First-principles data

PET-MAD-S 1.6 (machine-learned potential) gives magnesium silicon arsenide in R-3m a C44 of 49.22 GPa, a polycrystalline Poisson's ratio ν (Hill average) of 0.245, a longitudinal sound speed in the polycrystalline material of 5.583 km s⁻¹, a transverse wave speed cT in a polycrystalline solid of 3.244 km s⁻¹ and a Debye temperature ΘD from the average sound velocity of 402.9 K.